Simulation summary

| crystal | space group | case | theory | result |
|---|---|---|---|---|
| ordered Sc<sub>0.25</sub>In<sub>0.75</sub>N | P3m1, #156 | +1.6% biaxial strain in the (0001) plane, other dimensions held | GGA-PBEsol | total energy per atom referenced to zero strain 7.225 meV atom⁻¹; average in-plane normal stress (+ tensile, − compressive) 5.063 GPa |
| In2Al4NP5 | Cm | +0.75% uniaxial strain along [100] | PET-OMat-S (machine-learned potential) | total energy per atom referenced to zero strain 0.387 meV atom⁻¹; uniaxial stress (+ tensile, − compressive) 0.829 GPa |
| In<sub>2</sub>CO | R-3m, #166 | -2.4% uniaxial strain along [0001] | SevenNet-l3i5 (machine-learned potential) | total energy per atom referenced to zero strain 3.649 meV atom⁻¹; uniaxial stress (+ tensile, − compressive) -3.444 GPa |
| ordered Ge<sub>0.3</sub>Si<sub>0.7</sub> | Cm, #8 | +4.5% shear strain between [001] and [010] | SevenNet-0 (machine-learned potential) | total energy per atom referenced to zero strain 4.735 meV atom⁻¹; shear stress component 1.573 GPa |